Computed values

WMo$_{2}$S$_{6}$ (space group Cm, No. 8) was studied in PBE+D3(BJ), where its formation energy equals -0.99 eV/atom.
Within LDA, a sheet of MgSiTe3 (space group R3m) (1 layer) is found to have a density of states within about 0.2 eV of the Fermi level of 0.426 states/eV per atom.
Within PBEsol, the (110) surface of β-ZrSi (7.0 Å film) is found to have a work function of 2.87 eV.
Within PBE0@PBE, the (110) surface of GaP (5.8 Å film) is found to have a computed smallest direct gap of 2.291 eV. In experiments on bulk GaP (zincblende, F-43m), the smallest direct gap is 2.78 eV (300 K).
The (010) surface of Co$_{4}$Pd (space group Immm, No. 71) (3.5 Å film) was studied in PBE, where its mean distance to the nearest neighbour equals 2.394 Å, its distance between the film's outermost nuclei equals 2.402 Å and its shortest distance between two atoms equals 2.352 Å.
A sheet of NbWTe4 (space group Cm) (2 layers) was studied in vdW-DF-C09, where its work function equals 5.12 eV.
Within r2SCAN, rutile IrO$_{2}$ is found to have a lattice constant a of 4.487 Å and a lattice constant c of 3.162 Å. When IrO2 (P42/mnm) is measured, a = 4.49, c = 3.14 Å (rutile).
Within PBE, TiNbCN (space group P4/mmm, No. 123) is found to have a density of states within about 0.2 eV of the Fermi level of 0.374 states/eV per atom and a mean Fermi velocity of 7.303 10⁵ m/s.
The point defect Mg$_{\mathrm{Mn}}$ in Hf$_{2}$Mn (space group Fd-3m, No. 227) (1 in 8) was studied in r2SCAN (remark: doubtful: it includes the strain energy of another functional's geometry), where its substitution energy equals 1.15 eV.
The neutral point defect C$_{\mathrm{i}}$ in Ti$_{5}$Se$_{4}$ (space group I4/m, No. 87) (27-atom cell, Ti-rich) was studied in r2SCAN, where its formation energy equals 1.50 eV.
Within LDA, the neutral point defect V$_{\mathrm{As}}$ (next to 4 Sc and 2 Th) in ThSc$_{3}$As$_{4}$ (space group Pm-3m, No. 221) (32-atom cell, from the pure elements) (remark: doubtful: it includes the strain energy of another functional's geometry) is found to have a formation energy of 3.52 eV.
Within PBEsol, Ga$_{4}$TaNb$_{3}$O$_{16}$ (space group I-42m, No. 121) is found to have a volume of 12.2 Å³/atom.
MgMn$_{6}$Al$_{2}$GaAs$_{3}$ (space group P-6m2, No. 187) was studied in PET-OMat-S (machine-learned potential), where its bulk modulus equals 112 GPa.
CoNiGeSi (space group P2$_{1}$, No. 4) was studied in r2SCAN (remark: doubtful: it includes the strain energy of another functional's geometry), where its formation energy equals -0.23 eV/atom.
Within r2SCAN+D4, a two-dimensional (2D) nanosheet of tetradymite-type Sb$_{2}$SeTe$_{2}$ (1 layer) is found to have an electron affinity of 4.24 eV.
Within PBE, Cs4PbCl6 (space group R-3c) (remark: doubtful) is found to have a hole mass (harmonic mean over directions) of 5.069 m_e.